{"formula": "Tm2O2(CN2)", "sg": "P-3m1", "xc": "DFT (r2SCAN)", "static ε_r": 10.7}
{"formula": "Na3SbO4 (sodium orthoantimonate)", "sg": "P2/c", "case": "absolute temperature 600 K", "xc": "DFT (r2SCAN)", "single-grain lattice thermal conductivity κ_l (a axis, 100 nm grain) [W m⁻¹ K⁻¹]": 1.6, "lattice thermal conductivity κ_L of an individual 100 nm crystallite along the b axis [W m⁻¹ K⁻¹]": 1.3, "κ_L along c in a single 100 nm grain [W m⁻¹ K⁻¹]": 1.9}
{"formula": "O3-nickel dioxide", "xc": "r²SCAN+U+rVV10", "rate of change of the top mode's frequency with pressure [cm-1/GPa]": 1.8, "γ_i of the highest-frequency mode": 0.13, "minimum phonon Gruneisen parameter with a low-frequency cutoff of 50 cm-1": 0.13, "B [GPa]": 48}
{"formula": "Y3TaO7", "sg": "C2221", "xc": "DFT (r2SCAN)", "max. polar LO freq. [1/cm]": 894}
{"formula": "NiSnF6", "sg": "R-3", "xc": "r²SCAN+U", "mean Ni on-site force constant [N/m]": 229, "mean Sn on-site force constant [N/m]": 559, "mean F on-site force constant [N/m]": 145}
{"formula": "zinc-blende CdTe", "sg": "F-43m", "xc": "DFT (r2SCAN)", "large-polaron binding energy for holes [meV]": 15, "electron Fröhlich polaron binding energy [meV]": 6}
{"formula": "MgH2Se2O8", "sg": "P2_1/c", "xc": "DFT (r2SCAN)", "first moment of the normalized magnesium partial phonon density of states [1/cm]": 304, "first moment of the normalized hydrogen partial phonon density of states [1/cm]": 1607, "first moment of the normalized selenium partial phonon density of states [1/cm]": 335, "first moment of the normalized oxygen partial phonon density of states [1/cm]": 456}
{"formula": "VP4 (vanadium tetraphosphide)", "sg": "C2/c", "case": "absolute temperature 600 K", "xc": "DFT (r2SCAN)", "median group velocity of heat-carrying phonons along the direction of lowest thermal conductivity [km s⁻¹]": 3.1, "τ_median of heat carriers along the axis of smallest κ [ps]": 8.6}